Relaxed structures from a DFT study of Co (Fm-3m); in tension along [100]

They can include metastable forms, forms that only their symmetry keeps from distorting, and reference structures, such as a clean host or a free molecule. Many lattices were held, and may come from another functional.

The crystal (Co, net moment 1.6 μB), relaxed in PBEsol with its tensile strain held at 1% and its other strains free:
{"group": "I4/mmm", "cell": {"a": 2.444, "c": 3.503}, "sites": [["Co", "2a", 0, 0, 0]]}

The crystal (Co, net moment 1.6 μB), relaxed in PBEsol with its tensile strain held at 2.5% and its other strains free:
{"group": "I4/mmm", "cell": {"a": 2.431, "c": 3.555}, "sites": [["Co", "2a", 0, 0, 0]]}

The crystal (Co, net moment 1.6 μB), relaxed in PBEsol with its tensile strain held at 5% and its other strains free:
{"group": "I4/mmm", "cell": {"a": 2.412, "c": 3.642}, "sites": [["Co", "2a", 0, 0, 0]]}

The crystal (Co, net moment 1.6 μB), relaxed in PBEsol with its tensile strain held at 7.5% and its other strains free:
{"group": "I4/mmm", "cell": {"a": 2.396, "c": 3.728}, "sites": [["Co", "2a", 0, 0, 0]]}

The crystal (Co, net moment 1.7 μB), relaxed in PBEsol with its tensile strain held at 10% and its other strains free:
{"group": "I4/mmm", "cell": {"a": 2.381, "c": 3.815}, "sites": [["Co", "2a", 0, 0, 0]]}

The crystal (Co, net moment 1.7 μB), relaxed in PBEsol with its tensile strain held at 12.5% and its other strains free:
{"group": "I4/mmm", "cell": {"a": 2.37, "c": 3.902}, "sites": [["Co", "2a", 0, 0, 0]]}

The crystal (Co, net moment 1.7 μB), relaxed in PBEsol with its tensile strain held at 15% and its other strains free:
{"group": "I4/mmm", "cell": {"a": 2.359, "c": 3.988}, "sites": [["Co", "2a", 0, 0, 0]]}

The crystal (Co, net moment 1.7 μB), relaxed in PBEsol with its tensile strain held at 17.5% and its other strains free:
{"group": "I4/mmm", "cell": {"a": 2.35, "c": 4.075}, "sites": [["Co", "2a", 0, 0, 0]]}

The crystal (Co, net moment 1.7 μB), relaxed in PBEsol with its tensile strain held at 20% and its other strains free:
{"group": "I4/mmm", "cell": {"a": 2.342, "c": 4.162}, "sites": [["Co", "2a", 0, 0, 0]]}

The crystal (Co, net moment 1.7 μB), relaxed in PBEsol with its tensile strain held at 22.5% and its other strains free:
{"group": "I4/mmm", "cell": {"a": 2.334, "c": 4.248}, "sites": [["Co", "2a", 0, 0, 0]]}

The crystal (Co, net moment 1.8 μB), relaxed in PBEsol with its tensile strain held at 25% and its other strains free:
{"group": "I4/mmm", "cell": {"a": 2.324, "c": 4.335}, "sites": [["Co", "2a", 0, 0, 0]]}

The crystal (Co, net moment 1.8 μB), relaxed in PBEsol with its tensile strain held at 27.5% and its other strains free:
{"group": "I4/mmm", "cell": {"a": 2.317, "c": 4.422}, "sites": [["Co", "2a", 0, 0, 0]]}

The crystal (Co, net moment 1.8 μB), relaxed in PBEsol with its tensile strain held at 30% and its other strains free:
{"group": "I4/mmm", "cell": {"a": 2.311, "c": 4.509}, "sites": [["Co", "2a", 0, 0, 0]]}

The crystal (Co, net moment 1.8 μB), relaxed in PBEsol with its tensile strain held at 32.5% and its other strains free:
{"group": "I4/mmm", "cell": {"a": 2.302, "c": 4.595}, "sites": [["Co", "2a", 0, 0, 0]]}

The crystal (Co, net moment 1.8 μB), relaxed in PBEsol with its tensile strain held at 35% and its other strains free:
{"group": "I4/mmm", "cell": {"a": 2.295, "c": 4.682}, "sites": [["Co", "2a", 0, 0, 0]]}

The crystal (Co, net moment 1.8 μB), relaxed in PBEsol with its tensile strain held at 40% and its other strains free:
{"group": "I4/mmm", "cell": {"a": 2.287, "c": 4.855}, "sites": [["Co", "2a", 0, 0, 0]]}

The crystal (Co, net moment 1.9 μB), relaxed in PBEsol with its tensile strain held at 42.5% and its other strains free:
{"group": "I4/mmm", "cell": {"a": 2.283, "c": 4.942}, "sites": [["Co", "2a", 0, 0, 0]]}

The crystal (Co, net moment 1.9 μB), relaxed in PBEsol with its tensile strain held at 45% and its other strains free:
{"group": "I4/mmm", "cell": {"a": 2.278, "c": 5.029}, "sites": [["Co", "2a", 0, 0, 0]]}

The crystal (Co, net moment 1.9 μB), relaxed in PBEsol with its tensile strain held at 47.5% and its other strains free:
{"group": "I4/mmm", "cell": {"a": 2.274, "c": 5.115}, "sites": [["Co", "2a", 0, 0, 0]]}

The crystal (Co, net moment 1.8 μB), relaxed in PBEsol with its tensile strain held at 37.5% and its other strains free:
{"group": "I4/mmm", "cell": {"a": 2.291, "c": 4.769}, "sites": [["Co", "2a", 0, 0, 0]]}

The crystal (Co, net moment 1.8 μB), relaxed in r2SCAN with its tensile strain held at 1% and its other strains free:
{"group": "I4/mmm", "cell": {"a": 2.473, "c": 3.546}, "sites": [["Co", "2a", 0, 0, 0]]}

The crystal (Co, net moment 1.8 μB), relaxed in r2SCAN with its tensile strain held at 2.5% and its other strains free:
{"group": "I4/mmm", "cell": {"a": 2.461, "c": 3.599}, "sites": [["Co", "2a", 0, 0, 0]]}

The crystal (Co, net moment 1.9 μB), relaxed in r2SCAN with its tensile strain held at 5% and its other strains free:
{"group": "I4/mmm", "cell": {"a": 2.443, "c": 3.686}, "sites": [["Co", "2a", 0, 0, 0]]}

The crystal (Co, net moment 1.9 μB), relaxed in r2SCAN with its tensile strain held at 7.5% and its other strains free:
{"group": "I4/mmm", "cell": {"a": 2.427, "c": 3.774}, "sites": [["Co", "2a", 0, 0, 0]]}

The crystal (Co, net moment 1.9 μB), relaxed in r2SCAN with its tensile strain held at 10% and its other strains free:
{"group": "I4/mmm", "cell": {"a": 2.413, "c": 3.862}, "sites": [["Co", "2a", 0, 0, 0]]}

The crystal (Co, net moment 1.9 μB), relaxed in r2SCAN with its tensile strain held at 12.5% and its other strains free:
{"group": "I4/mmm", "cell": {"a": 2.4, "c": 3.95}, "sites": [["Co", "2a", 0, 0, 0]]}

The crystal (Co, net moment 1.9 μB), relaxed in r2SCAN with its tensile strain held at 15% and its other strains free:
{"group": "I4/mmm", "cell": {"a": 2.384, "c": 4.037}, "sites": [["Co", "2a", 0, 0, 0]]}

The crystal (Co, net moment 1.9 μB), relaxed in r2SCAN with its tensile strain held at 17.5% and its other strains free:
{"group": "I4/mmm", "cell": {"a": 2.369, "c": 4.125}, "sites": [["Co", "2a", 0, 0, 0]]}

The crystal (Co, net moment 1.9 μB), relaxed in r2SCAN with its tensile strain held at 20% and its other strains free:
{"group": "I4/mmm", "cell": {"a": 2.358, "c": 4.213}, "sites": [["Co", "2a", 0, 0, 0]]}

The crystal (Co, net moment 2 μB), relaxed in r2SCAN with its tensile strain held at 22.5% and its other strains free:
{"group": "I4/mmm", "cell": {"a": 2.349, "c": 4.301}, "sites": [["Co", "2a", 0, 0, 0]]}

The crystal (Co, net moment 1.9 μB), relaxed in r2SCAN with its tensile strain held at 21.25% and its other strains free:
{"group": "I4/mmm", "cell": {"a": 2.353, "c": 4.257}, "sites": [["Co", "2a", 0, 0, 0]]}

The crystal (Co, net moment 2 μB), relaxed in r2SCAN with its tensile strain held at 21.88% and its other strains free:
{"group": "I4/mmm", "cell": {"a": 2.351, "c": 4.279}, "sites": [["Co", "2a", 0, 0, 0]]}

The crystal (Co, net moment 2 μB), relaxed in r2SCAN with its tensile strain held at 25% and its other strains free:
{"group": "I4/mmm", "cell": {"a": 2.342, "c": 4.389}, "sites": [["Co", "2a", 0, 0, 0]]}

The crystal (Co, net moment 2 μB), relaxed in r2SCAN with its tensile strain held at 23.75% and its other strains free:
{"group": "I4/mmm", "cell": {"a": 2.345, "c": 4.345}, "sites": [["Co", "2a", 0, 0, 0]]}

The crystal (Co, net moment 2 μB), relaxed in r2SCAN with its tensile strain held at 23.13% and its other strains free:
{"group": "I4/mmm", "cell": {"a": 2.347, "c": 4.323}, "sites": [["Co", "2a", 0, 0, 0]]}

The crystal (Co, net moment 2 μB), relaxed in r2SCAN with its tensile strain held at 27.5% and its other strains free:
{"group": "I4/mmm", "cell": {"a": 2.334, "c": 4.476}, "sites": [["Co", "2a", 0, 0, 0]]}

The crystal (Co, net moment 2 μB), relaxed in r2SCAN with its tensile strain held at 30% and its other strains free:
{"group": "I4/mmm", "cell": {"a": 2.328, "c": 4.564}, "sites": [["Co", "2a", 0, 0, 0]]}

The crystal (Co, net moment 2 μB), relaxed in r2SCAN with its tensile strain held at 32.5% and its other strains free:
{"group": "I4/mmm", "cell": {"a": 2.322, "c": 4.652}, "sites": [["Co", "2a", 0, 0, 0]]}

The crystal (Co, net moment 2 μB), relaxed in r2SCAN with its tensile strain held at 35% and its other strains free:
{"group": "I4/mmm", "cell": {"a": 2.318, "c": 4.74}, "sites": [["Co", "2a", 0, 0, 0]]}

The crystal (Co, net moment 2 μB), relaxed in r2SCAN with its tensile strain held at 37.5% and its other strains free:
{"group": "I4/mmm", "cell": {"a": 2.313, "c": 4.827}, "sites": [["Co", "2a", 0, 0, 0]]}

The crystal (Co, net moment 2 μB), relaxed in r2SCAN with its tensile strain held at 40% and its other strains free:
{"group": "I4/mmm", "cell": {"a": 2.309, "c": 4.915}, "sites": [["Co", "2a", 0, 0, 0]]}

The crystal (Co, net moment 2 μB), relaxed in r2SCAN with its tensile strain held at 45% and its other strains free:
{"group": "I4/mmm", "cell": {"a": 2.302, "c": 5.091}, "sites": [["Co", "2a", 0, 0, 0]]}

The crystal (Co, net moment 2 μB), relaxed in r2SCAN with its tensile strain held at 47.5% and its other strains free:
{"group": "I4/mmm", "cell": {"a": 2.299, "c": 5.179}, "sites": [["Co", "2a", 0, 0, 0]]}

The crystal (Co, net moment 2 μB), relaxed in r2SCAN with its tensile strain held at 50% and its other strains free:
{"group": "I4/mmm", "cell": {"a": 2.297, "c": 5.266}, "sites": [["Co", "2a", 0, 0, 0]]}

The crystal (Co, net moment 2 μB), relaxed in r2SCAN with its tensile strain held at 42.5% and its other strains free:
{"group": "I4/mmm", "cell": {"a": 2.305, "c": 5.003}, "sites": [["Co", "2a", 0, 0, 0]]}

The crystal (Co, net moment 1.7 μB), relaxed in RPBE with its tensile strain held at 1% and its other strains free:
{"group": "I4/mmm", "cell": {"a": 2.505, "c": 3.591}, "sites": [["Co", "2a", 0, 0, 0]]}

The crystal (Co, net moment 1.7 μB), relaxed in RPBE with its tensile strain held at 2.5% and its other strains free:
{"group": "I4/mmm", "cell": {"a": 2.492, "c": 3.644}, "sites": [["Co", "2a", 0, 0, 0]]}

The crystal (Co, net moment 1.7 μB), relaxed in RPBE with its tensile strain held at 5% and its other strains free:
{"group": "I4/mmm", "cell": {"a": 2.473, "c": 3.733}, "sites": [["Co", "2a", 0, 0, 0]]}

The crystal (Co, net moment 1.7 μB), relaxed in RPBE with its tensile strain held at 7.5% and its other strains free:
{"group": "I4/mmm", "cell": {"a": 2.455, "c": 3.822}, "sites": [["Co", "2a", 0, 0, 0]]}

The crystal (Co, net moment 1.7 μB), relaxed in RPBE with its tensile strain held at 10% and its other strains free:
{"group": "I4/mmm", "cell": {"a": 2.441, "c": 3.911}, "sites": [["Co", "2a", 0, 0, 0]]}

The crystal (Co, net moment 1.7 μB), relaxed in RPBE with its tensile strain held at 12.5% and its other strains free:
{"group": "I4/mmm", "cell": {"a": 2.429, "c": 4.0}, "sites": [["Co", "2a", 0, 0, 0]]}

The crystal (Co, net moment 1.8 μB), relaxed in RPBE with its tensile strain held at 15% and its other strains free:
{"group": "I4/mmm", "cell": {"a": 2.419, "c": 4.089}, "sites": [["Co", "2a", 0, 0, 0]]}

The crystal (Co, net moment 1.8 μB), relaxed in RPBE with its tensile strain held at 17.5% and its other strains free:
{"group": "I4/mmm", "cell": {"a": 2.41, "c": 4.178}, "sites": [["Co", "2a", 0, 0, 0]]}

The crystal (Co, net moment 1.8 μB), relaxed in RPBE with its tensile strain held at 20% and its other strains free:
{"group": "I4/mmm", "cell": {"a": 2.402, "c": 4.267}, "sites": [["Co", "2a", 0, 0, 0]]}

The crystal (Co, net moment 1.8 μB), relaxed in RPBE with its tensile strain held at 22.5% and its other strains free:
{"group": "I4/mmm", "cell": {"a": 2.394, "c": 4.355}, "sites": [["Co", "2a", 0, 0, 0]]}

The crystal (Co, net moment 1.8 μB), relaxed in RPBE with its tensile strain held at 25% and its other strains free:
{"group": "I4/mmm", "cell": {"a": 2.387, "c": 4.444}, "sites": [["Co", "2a", 0, 0, 0]]}

The crystal (Co, net moment 1.9 μB), relaxed in RPBE with its tensile strain held at 27.5% and its other strains free:
{"group": "I4/mmm", "cell": {"a": 2.378, "c": 4.533}, "sites": [["Co", "2a", 0, 0, 0]]}

The crystal (Co, net moment 1.9 μB), relaxed in RPBE with its tensile strain held at 30% and its other strains free:
{"group": "I4/mmm", "cell": {"a": 2.371, "c": 4.622}, "sites": [["Co", "2a", 0, 0, 0]]}

The crystal (Co, net moment 1.9 μB), relaxed in RPBE with its tensile strain held at 32.5% and its other strains free:
{"group": "I4/mmm", "cell": {"a": 2.365, "c": 4.711}, "sites": [["Co", "2a", 0, 0, 0]]}

The crystal (Co, net moment 1.9 μB), relaxed in RPBE with its tensile strain held at 35% and its other strains free:
{"group": "I4/mmm", "cell": {"a": 2.36, "c": 4.8}, "sites": [["Co", "2a", 0, 0, 0]]}

The crystal (Co, net moment 1.9 μB), relaxed in RPBE with its tensile strain held at 37.5% and its other strains free:
{"group": "I4/mmm", "cell": {"a": 2.355, "c": 4.889}, "sites": [["Co", "2a", 0, 0, 0]]}

The crystal (Co, net moment 1.9 μB), relaxed in RPBE with its tensile strain held at 42.5% and its other strains free:
{"group": "I4/mmm", "cell": {"a": 2.347, "c": 5.067}, "sites": [["Co", "2a", 0, 0, 0]]}

The crystal (Co, net moment 1.9 μB), relaxed in RPBE with its tensile strain held at 45% and its other strains free:
{"group": "I4/mmm", "cell": {"a": 2.344, "c": 5.155}, "sites": [["Co", "2a", 0, 0, 0]]}

The crystal (Co, net moment 1.9 μB), relaxed in RPBE with its tensile strain held at 47.5% and its other strains free:
{"group": "I4/mmm", "cell": {"a": 2.341, "c": 5.244}, "sites": [["Co", "2a", 0, 0, 0]]}

The crystal (Co, net moment 1.9 μB), relaxed in RPBE with its tensile strain held at 40% and its other strains free:
{"group": "I4/mmm", "cell": {"a": 2.35, "c": 4.978}, "sites": [["Co", "2a", 0, 0, 0]]}
